DFT-HSE06 gives Li₂SiO₃ (lithium metasilicate) (space group #36) a net magnetization of 0.00 Bohr magnetons per atom.